{"compound": "ZrAl8B18", "space_group": "R-3m", "system": "far pair", "method": "r2SCAN", "remark": "doubtful", "binding energy Eb of the defect pair (negative for attraction) [eV]": -0.143}
{"compound": "Mo15Sr", "space_group": "Cmmm", "system": "middle pair", "method": "HSE06", "remark": "doubtful: it includes the strain energy of another functional's geometry", "binding energy Eb of the defect pair (negative for attraction) [eV]": 0.078}
{"compound": "Se4Ta7Y", "space_group": "C2/m", "system": "close pair", "method": "rev-vdW-DF2", "remark": "doubtful: it includes the strain energy of another functional's geometry", "binding energy Eb of the defect pair (negative for attraction) [eV]": -0.234}
{"compound": "In6Y9Zr", "space_group": "P1", "system": "far pair", "method": "PET-OMat-S (machine-learned potential)", "binding energy Eb of the defect pair (negative for attraction) [eV]": 0.650}